Simulation summary

hexagonal Ag3Pd2Sc3 in P-62m, hexagonal was studied in r2SCAN meta-GGA, where its unscreened plasma frequency equals 3.62 eV, its square root of the mean-square Fermi velocity equals 3.43 ×10⁵ m/s, its resistivity–mean free path product (ρλ) equals 15.0 ×10⁻¹⁶ Ω m², its lowest Drude plasma frequency equals 3.47 eV, its ħω_p (max) equals 3.89 eV and its ρ × λ (best axis) equals 14.4 ×10⁻¹⁶ Ω m². Within r2SCAN meta-GGA, tetragonal Cu3Ga5Y2 in P-4m2, tetragonal is found to have an unscreened plasma frequency of 5.27 eV, a square root of the mean-square Fermi velocity of 7.70 ×10⁵ m/s, a resistivity–mean free path product (ρλ) of 14.4 ×10⁻¹⁶ Ω m², a lowest Drude plasma frequency of 5.13 eV, a ħω_p (max) of 5.54 eV and a ρ × λ (best axis) of 14.1 ×10⁻¹⁶ Ω m². Within r2SCAN meta-GGA, monoclinic Ca3Ga7Ir4 in C2/m, monoclinic is found to have an unscreened plasma frequency of 3.83 eV, a square root of the mean-square Fermi velocity of 5.13 ×10⁵ m/s, a resistivity–mean free path product (ρλ) of 18.0 ×10⁻¹⁶ Ω m², a lowest Drude plasma frequency of 2.82 eV, a ħω_p (max) of 5.05 eV and a ρ × λ (best axis) of 10.6 ×10⁻¹⁶ Ω m². orthorhombic RhYZr in Pnma, orthorhombic was studied in r2SCAN meta-GGA, where its unscreened plasma frequency equals 2.53 eV, its square root of the mean-square Fermi velocity equals 2.49 ×10⁵ m/s, its resistivity–mean free path product (ρλ) equals 20.9 ×10⁻¹⁶ Ω m², its lowest Drude plasma frequency equals 2.15 eV, its ħω_p (max) equals 3.11 eV and its ρ × λ (best axis) equals 14.7 ×10⁻¹⁶ Ω m². Au2InTe3 in Cc was studied in r2SCAN+rVV10, where its unscreened plasma frequency equals 2.85 eV, its square root of the mean-square Fermi velocity equals 5.13 ×10⁵ m/s, its resistivity–mean free path product (ρλ) equals 33.0 ×10⁻¹⁶ Ω m², its lowest Drude plasma frequency equals 2.53 eV, its ħω_p (max) equals 3.27 eV and its ρ × λ (best axis) equals 24.9 ×10⁻¹⁶ Ω m². Within r2SCAN meta-GGA, In5GaBi in P4/mmm is found to have an unscreened plasma frequency of 7.35 eV, a square root of the mean-square Fermi velocity of 10.9 ×10⁵ m/s, a resistivity–mean free path product (ρλ) of 10.4 ×10⁻¹⁶ Ω m², a lowest Drude plasma frequency of 6.46 eV, a ħω_p (max) of 7.76 eV and a ρ × λ (best axis) of 9.65 ×10⁻¹⁶ Ω m². orthorhombic IrNbPtV in Pmmm, orthorhombic was studied in r2SCAN meta-GGA, where its unscreened plasma frequency equals 4.82 eV, its square root of the mean-square Fermi velocity equals 4.84 ×10⁵ m/s, its resistivity–mean free path product (ρλ) equals 11.2 ×10⁻¹⁶ Ω m², its lowest Drude plasma frequency equals 4.62 eV, its ħω_p (max) equals 5.12 eV and its ρ × λ (best axis) equals 10.5 ×10⁻¹⁶ Ω m². Within r2SCAN meta-GGA, cubic GaIrTi2 in F-43m, cubic is found to have an unscreened plasma frequency of 2.61 eV, a square root of the mean-square Fermi velocity of 2.93 ×10⁵ m/s, a resistivity–mean free path product (ρλ) of 23.5 ×10⁻¹⁶ Ω m² and a transport spin polarisation of 100 %.